Computed values

Ba₃Mg₂CdO₆ (space group C2) by optPBE-vdW -> mixing energy relative to BaMgO₂ and BaCdO₂ in the P3121 structure 0.689 meV per atom